Simulation summary

Task: estimate the PBEsol on HSE06 geometries result for the model's only Si atom bonded to three O and one H in the amorphous SiO2 in a stack of compressively strained SiO<sub>2</sub>/Si(001) (1.5% biaxial) (remark: atoms' shifts narrowly missed their lab check; one small model of the interface; the frozen core made Si's shifts 12% too large in test molecules; includes this model's interface dipole).
Answer: initial-state Si 2p binding-energy shift (relative to the mean line inside the Si) 1.07 eV